Compound & Symmetry & Case & expt. & Theory & Result \\
\hline
Cs2CuGaCl6 & Fm-3m & - & - & AM05 & calculated band-gap energy 0.00 eV \\
Co4Pd & Cmcm, No. 63 & +1.5% axial strain in the [100] direction & - & PBE & cell length a 13.33 Å; unit cell dimension b 4.382 Å; c lattice constant 4.098 Å; density 9.496 g/cm³; mean NN distance 2.471 Å; shortest Co–neighbor distance in the first coordination shell 2.444 Å \\
ordered Hf0.4Zr0.6S2 & - & nanosheet, both in-plane lattice constants changed by -2.4% & - & PBE & strain-induced change in total energy 13.44 meV per atom; avg. in-plane σ2D (tension > 0) -2.426 N/m \\
WTiS2Se2 & P3m1, No. 156 & with the lattice vectors of WSnS2Se2 & - & PBE & calculated band-gap energy 0.00 eV \\
Y2O3 & C2/m, No. 12 & with the lattice vectors of La2O3 & unstrained Y2O3 (Ia-3): band gap 5.6 eV (approximate value) & HSE06@PBE & calculated Eg (direct) 5.139 eV \\
Li2SbNbO6 & Amm2, No. 38 & - & - & PBEsol & E_form -1.98 eV per atom \\
NbMn2Al & Fm-3m, No. 225 & biaxially strained by -0.5% in the (001) plane & - & PBEsol & magnetic moment 0.50 μB per atom \\
Hf4RuN5 & I4/mmm & - & - & PET-MAD-S 1.6 (machine-learned potential) & E_form -1.47 eV per atom \\